Computed values

Li2HgO2 in I4/mmm; r2SCAN; calculated smallest direct band-gap energy E_g,dir 3.56 eV
rubidium niobate in P4mm; r2SCAN+rVV10; calculated E_gap 2.0 eV